Computed values

formula  symmetry  case  functional  remark  result
cubic Y2O3  Ia-3  Ir on Y's site, on the 8a site with 6 O neighbours at a mean 2.28 Å  r2SCAN with HSE06 band edges  spin-orbit coupling matters here, and is left out; less sure for a partly filled d or f shell; a charge may not be stable; the host's gap may be too narrow  transition level above valence band (0/-1) 4.50 eV; transition level below conduction band (0/-1) 1.16 eV; transition level above valence band (-1/-2) 4.58 eV; transition level below conduction band (-1/-2) 1.07 eV
substitutional defect Ni_Hf in an unsupported 1T-HfS2 sheet one monolayer thick  -  -  HSE06  the defect holds the carrier little better than the perfect sheet does; such values missed their lab check  transition level above valence band (+2/+1) -0.33 eV; transition level below conduction band (+2/+1) 2.51 eV; transition level relative to the vacuum level (+2/+1) -7.38 eV
Pb2ZrTiO6  R3m  interstitial N  r2SCAN with HSE06 band edges  a lower state may be missing; the guest may have taken a host atom's site; the host's gap is unsure  transition level above valence band (-1/-3) 2.48 eV; transition level below conduction band (-1/-3) 1.39 eV
interstitial S inside the layer in free-standing monolayer WS2 (2H) under 4% biaxial tension  -  -  rev-vdW-DF2  the same atoms are lower as another defect; such values missed their lab check  transition level above valence band (+1/0) -0.23 eV; transition level below conduction band (+1/0) 1.23 eV; transition level relative to the vacuum level (+1/0) -5.96 eV
alpha-Si3N4  -  Al atom occupying a Si lattice site (Al_{Si}), on the 6c site with 4 N neighbours at a mean 1.73 Å  DD-RSH-CAM  a lower state may be missing; the carriers may be the host's own; a charge may not be stable; this method missed its lab check  transition level above valence band (+1/0) 0.54 eV; transition level below conduction band (+1/0) 6.72 eV
zinc-blende AlSb  -  Cl atom occupying a Sb lattice site (Cl_{Sb})  r2SCAN+rVV10 with HSE06 band edges  a charge may not be stable; spin-orbit coupling matters here, and is left out  transition level above valence band (0/-2) 1.56 eV; transition level below conduction band (0/-2) 0.20 eV
α-TeO2  -  Ga atom occupying a Te lattice site (Ga_{Te})  r2SCAN with HSE06 band edges  a lower state may be missing; the carriers may be the host's own; a charge may not be stable; the host's gap may be too narrow; the carriers probably lie mostly on the host's atoms  transition level above valence band (-1/-3) 3.76 eV; transition level below conduction band (-1/-3) 0.40 eV
alpha-Sb2Te3  -  N atom occupying a Te lattice site (N_{Te}), on the 6c site with 3 Sb neighbours at a mean 3.00 Å  DD-RSH-CAM + a hydrogenic model with r2SCAN's band mass  an unsure finite-size correction; spin-orbit coupling matters here, and is left out; this method missed its lab check  transition level above valence band (0/-1) 0.00 eV; transition level below conduction band (0/-1) 0.28 eV
wurtzite BeO  P63mc  interstitial Ru  HSE06  a lower state may be missing; less sure for a partly filled d or f shell; the host's gap may be too narrow; this method missed its lab check  transition level above valence band (+3/+2) 1.61 eV; transition level below conduction band (+3/+2) 7.96 eV; transition level above valence band (+2/+1) 5.22 eV; transition level below conduction band (+2/+1) 4.34 eV; transition level above valence band (+1/0) 5.85 eV; transition level below conduction band (+1/0) 3.72 eV
HfZrO4  P2_1  W atom occupying a Hf lattice site (W_{Hf}), an ordered alloy  DD-RSH-CAM  spin-orbit coupling matters here, and is left out; less sure for a partly filled d or f shell  transition level above valence band (-1/-3) 5.80 eV; transition level below conduction band (-1/-3) 0.94 eV; transition level above valence band (-3/-4) 5.92 eV; transition level below conduction band (-3/-4) 0.83 eV
diamond cubic Si  -  Ge–N defect pair (Ge_{Si}–N_{Si}), in its lowest form at each charge  r²SCAN  -  transition level above valence band (+1/0) 0.03 eV; pressure coefficient of the transition level's height above the valence band (+1/0) 25 meV/GPa; pressure coefficient of the transition level's depth below the conduction band (+1/0) -43 meV/GPa
Dy2O3  Ia-3  Sn on Dy's site, on the 8a site with 6 O neighbours at a mean 2.28 Å  DD-RSH-CAM  the host's gap may be too wide; this method missed its lab check; 4f levels left out  transition level above valence band (+1/-1) 5.29 eV; transition level below conduction band (+1/-1) 1.44 eV
ZrO2  P4_2/nmc  vanadium atom occupying a Zr lattice site  HSE06  not converged with the cell's size; less sure for a partly filled d or f shell; a charge may not be stable; the host's gap may be too narrow; this method missed its lab check  transition level above valence band (-2/-3) 5.56 eV; transition level below conduction band (-2/-3) 0.18 eV
α-quartz SiO2  P3_221  Li interstitial defect (Li_{i}), net spin 1 μB at charge 0 and 0 μB at charge -1  HSE06  one charge is never the lowest (negative U)  transition level above valence band (0/-1) 6.07 eV; transition level below conduction band (0/-1) 1.75 eV
monoclinic HfO2  P2_1/c  Ru interstitial defect (Ru_{i}), in its lowest form at each charge  HSE06  not checked against measurements  transition level above valence band (+1/0) 3.86 eV; pressure coefficient of the transition level's height above the valence band (+1/0) 8 meV/GPa; pressure coefficient of the transition level's depth below the conduction band (+1/0) -7 meV/GPa
O interstitial in amorphous In2O3  -  at a site where it rests at charge 0 as a peroxide ion, with O bonded to In at 2.24 Å, In at 2.37 Å, In at 2.47 Å, and O bonded to In at 2.28 Å, In at 2.29 Å, In at 2.31 Å  HSE06  a learned potential made the glass; not checked against measurements, and a related check on crystals missed; one site in one model  transition level above valence band (0/-2) 1.72 eV